Simulation summary

| formula | space group | case | theory | remark | result |
|---|---|---|---|---|---|
| CrNi2Rh | P4/mmm | - | PET-OMat-S (machine-learned potential) | - | cell volume per atom 12.0 Å3/atom |
| Ba2UCu2Se5 | C2/m | iodine incorporated on the selenium sublattice (ISe) (site 3 of 3), substituted fraction x = 1/15 | rVV10 | - | calculated widest band gap in the vicinity of the Fermi level 0.281 eV; calculated HOMO-LUMO energy gap ΔE_HL 0.000 eV |
| Y3Ag3Si2Ge(10-10) slab | P-62m | 6.0 Å thick layer | r²SCAN | - | avg. NN distance r_NN 2.728 Å; film thickness (nucleus to nucleus) 4.888 Å; shortest interatomic distance d_min 2.638 Å |
| Ti5Ga2Sn | Fmmm | neutral tin-on-titanium antisite defect (SnTi) (site 3 of 3), 32-atom supercell | r²SCAN | - | density of states within about 0.4 eV of the Fermi energy 1.037 states/eV per atom |
| tetragonal Zn3P2 | - | titanium incorporated on the zinc sublattice (TiZn) (site 1 of 3), substituted fraction x = 1/24 | r2SCAN+D3(BJ)-ATM+SOC | - | ΔE_sub -0.15 eV |
| LaRh6Se8 | R-3 | boron incorporated on the selenium sublattice (BSe) (3-fold site), substituted fraction x = 1/16 | MACE-MPA-0 (machine-learned potential) | - | ΔE_sub 1.48 eV |
| ScAgTe2(001) slab | P-42_1m | 18.2 Å thick layer | HSE06 | - | avg. NN distance r_NN 2.828 Å; film thickness (nucleus to nucleus) 16.25 Å; shortest interatomic distance d_min 2.773 Å |
| Sr3Cu2Sn7 | P2/m | neutral tin vacancy (VSn) (site 3 of 4), 24-site supercell, all Δμ = 0 relative to the elemental phases | optB88-vdW | doubtful: it includes the strain energy of another functional's geometry | defect formation energy 0.62 eV |
| ordered Cd0.6Hg0.4Se0.4Te0.6(010) slab | Cm | 4.5 Å thick layer | HSE06 | - | calculated smallest valence-to-conduction band gap at the same k-point 2.324 eV |
| ordered Hf2Zr0.5Ti0.5N | C2/m | - | mBEEF | - | density of states within about 0.4 eV of the Fermi energy 0.589 states/eV per atom |
| weberite-type Na2NiCrF7 | - | neutral fluorine vacancy (VF) (next to 1 Cr and 1 Ni), 44-atom supercell | PBEsol | not the ground state | calculated widest band gap in the vicinity of the Fermi level 0.594 eV; calculated HOMO-LUMO energy gap ΔE_HL 0.594 eV |
| LaGa2Si2 | P-3m1 | - | PET-OMAD-S (machine-learned potential) | - | lowest optical phonon frequency at Γ (imaginary shown as negative) 80.41 cm^-1 |